## 2H-MoS$_2$, V$_{\mathrm{S}}$-N$_{\mathrm{S}}$ associate, 2H polytype, at the measured lattice, charge 0, Cs but nearly C3v symmetry
HSE06 results
average N–Mo bond length over 3 bonds to the defect N: 1.928 angstrom